LaPt2Ga2 (I4/mmm, #139)
functional: r2SCAN
ρλ figure of merit along the worst transport axis: 10.7 ×10⁻¹⁶ Ω m²

Ti2Ir (Cmcm)
functional: r2SCAN
ρλ figure of merit along the worst transport axis: 28.0 ×10⁻¹⁶ Ω m²

Cs7Au4At (Cm, #8)
functional: r2SCAN
ρλ figure of merit along the worst transport axis: 223 ×10⁻¹⁶ Ω m²

Y2Zn5In (Cmcm, #63)
functional: r2SCAN
ρλ figure of merit along the worst transport axis: 32.8 ×10⁻¹⁶ Ω m²

La5Ru2Sb (I4/mcm, #140)
functional: r2SCAN
ρλ figure of merit along the worst transport axis: 29.6 ×10⁻¹⁶ Ω m²

CrMnRu4Ga2 (P4/mmm, #123)
functional: r2SCAN
ρλ figure of merit along the worst transport axis: 19.9 ×10⁻¹⁶ Ω m²

Pd2AgB (R3m, #160)
functional: r2SCAN
ρλ figure of merit along the worst transport axis: 15.6 ×10⁻¹⁶ Ω m²

Sc3RuGa3Ge2 (P-62m, #189)
functional: r2SCAN
ρλ figure of merit along the worst transport axis: 48.6 ×10⁻¹⁶ Ω m²

CaRh2Sn2 (P4/nmm, #129)
functional: r2SCAN
ρλ figure of merit along the worst transport axis: 41.9 ×10⁻¹⁶ Ω m²

ScPd6Au2 (P42/mnm, #136)
functional: r2SCAN
ρλ figure of merit along the worst transport axis: 19.4 ×10⁻¹⁶ Ω m²

La6YAg5 (Cmmm, #65)
functional: r2SCAN
ρλ figure of merit along the worst transport axis: 30.3 ×10⁻¹⁶ Ω m²

La6GeSb2S3 (C2/m, #12)
functional: r2SCAN+rVV10
ρλ figure of merit along the worst transport axis: 29.3 ×10⁻¹⁶ Ω m²

CoIrBi6 (C2/m, #12)
functional: r2SCAN+rVV10
ρλ figure of merit along the worst transport axis: 326 ×10⁻¹⁶ Ω m²

Sc2SnC (R-3m, #166)
functional: r2SCAN
ρλ figure of merit along the worst transport axis: 49.7 ×10⁻¹⁶ Ω m²

Sc5Pt2Ga5 (C2/m, #12)
functional: r2SCAN
ρλ figure of merit along the worst transport axis: 33.3 ×10⁻¹⁶ Ω m²

Ta3WSeS7 (R3m, #160)
functional: r2SCAN+rVV10
ρλ figure of merit along the worst transport axis: 498 ×10⁻¹⁶ Ω m²
degree of transport spin polarisation: 12 %

Ca2Zn5Si3 (P-4m2, #115)
functional: r2SCAN
ρλ figure of merit along the worst transport axis: 51.7 ×10⁻¹⁶ Ω m²

Hf3Cu4Si4 (Immm, #71)
functional: r2SCAN
ρλ figure of merit along the worst transport axis: 22.2 ×10⁻¹⁶ Ω m²

Y4SnTe3 (I4/mmm, #139)
functional: r2SCAN+rVV10
ρλ figure of merit along the worst transport axis: 23.8 ×10⁻¹⁶ Ω m²

ZrNiAg (P4/nmm, #129)
functional: r2SCAN
ρλ figure of merit along the worst transport axis: 24.2 ×10⁻¹⁶ Ω m²

Pd6Pt5Sn (Cmmm, #65)
functional: r2SCAN
ρλ figure of merit along the worst transport axis: 9.68 ×10⁻¹⁶ Ω m²

Ca3Ag8In (R3m, #160)
functional: r2SCAN
ρλ figure of merit along the worst transport axis: 23.3 ×10⁻¹⁶ Ω m²

ordered Hf0.5Zr0.5Pt3 (P63/mmc, #194)
functional: r2SCAN
ρλ figure of merit along the worst transport axis: 84.9 ×10⁻¹⁶ Ω m²

Y2Pt3ZnSi4 (P-4m2, #115)
functional: r2SCAN
ρλ figure of merit along the worst transport axis: 39.6 ×10⁻¹⁶ Ω m²

V3Al2 (C2/c)
functional: r2SCAN
ρλ figure of merit along the worst transport axis: 20.7 ×10⁻¹⁶ Ω m²

Ni12AlGe3 (P4/mmm, #123)
functional: r2SCAN
ρλ figure of merit along the worst transport axis: 38.1 ×10⁻¹⁶ Ω m²
degree of transport spin polarisation: 27 %

V2WTe6 (C2/m, #12)
functional: r2SCAN+rVV10
ρλ figure of merit along the worst transport axis: 727 ×10⁻¹⁶ Ω m²

NiPt4Cu (P4/mmm, #123)
functional: r2SCAN
ρλ figure of merit along the worst transport axis: 9.85 ×10⁻¹⁶ Ω m²
degree of transport spin polarisation: 18 %

Zr3Pt2In3 (P-62m)
functional: r2SCAN
ρλ figure of merit along the worst transport axis: 33.4 ×10⁻¹⁶ Ω m²

Mo2Mn4Al3C3 (C2/c, #15)
functional: r2SCAN
ρλ figure of merit along the worst transport axis: 30.7 ×10⁻¹⁶ Ω m²
degree of transport spin polarisation: 1 %

MgCoGa2 (P21/c, #14)
functional: r2SCAN
ρλ figure of merit along the worst transport axis: 168 ×10⁻¹⁶ Ω m²

Mn3Pd3Au2 (Pmmm)
functional: r2SCAN
ρλ figure of merit along the worst transport axis: 39.5 ×10⁻¹⁶ Ω m²
degree of transport spin polarisation: 34 %